| Compound | Symmetry | System | Method | Site-averaged isomer shift δIS (rel. to Ir metal) [mm/s] |
|---|---|---|---|---|
| Ir5PtTi6 | No. 12 | 193Ir nuclear gamma resonance (NGR) spectrum | r2SCAN | 1.22 |
| FeIr3Ru | No. 12 | 193Ir nuclear gamma resonance (NGR) spectrum | r2SCAN | 0.44 |
| TaIrTe4 | Pmn21 | 193Ir Mössbauer spectrum | r²SCAN+rVV10 | -0.64 |
| IrRu2V | No. 1 | 193Ir nuclear gamma resonance (NGR) spectrum | r2SCAN | 1.26 |
| TiVIr6 | P4/mmm | 193Ir Mössbauer spectrum | r2SCAN | 0.72 |
| InIrTb | No. 189 | 193Ir nuclear gamma resonance (NGR) spectrum | r2SCAN | 1.08 |
| CaLa2Ir9 | R-3m | 193Ir Mössbauer spectrum | r2SCAN | 0.97 |
| Ir12La2P7 | No. 174 | 193Ir nuclear gamma resonance (NGR) spectrum | r2SCAN | -0.95 |
| CoGa5Ir4 | No. 123 | 193Ir nuclear gamma resonance (NGR) spectrum | r2SCAN | -1.16 |
| Ir9Mn2Ni | No. 123 | 193Ir nuclear gamma resonance (NGR) spectrum | r2SCAN | 0.42 |
| V4Ir5Ga | P4/mmm | 193Ir Mössbauer spectrum | r2SCAN | 0.96 |
| GaIrSc | No. 189 | 193Ir nuclear gamma resonance (NGR) spectrum | r2SCAN | 1.46 |
| Ba2Ir4MgSi4 | No. 63 | 193Ir nuclear gamma resonance (NGR) spectrum | r2SCAN | 0.33 |
| HfIr2 | I41/amd | 193Ir Mössbauer spectrum | r2SCAN | 0.58 |
| B4Ir4La2Rh | No. 69 | 193Ir nuclear gamma resonance (NGR) spectrum | r2SCAN | 0.32 |